LDA gives SrAl₂B₂O₇ (space group R32, #155) a mean electron effective mass of 0.54 m_e. PBE+D3(BJ) gives indium disilicate (space group C2/m, #12) (remark: doubtful) a hole mass (harmonic mean over directions) of 2.068 m_e.